First-principles data

With HSE06 on r2SCAN geometries, we obtain for an O atom (bonded to 1 In and 2 Ga; 3.45 Å from the defect) at an O vacancy (charge +2; the missing O was bonded to 2 Ga and 1 Zn; nearest metals Ga at 2.1 Å, Ga at 2.7 Å, Zn at 2.7 Å, Ga at 3.4 Å and Zn at 3.9 Å) in InGaZnO₄ quenched into the amorphous state at 270 K ps⁻¹ (remark: such values missed their lab check; a learned potential made the glass) a ¹⁷O QCC (C_Q) of -5.18 MHz.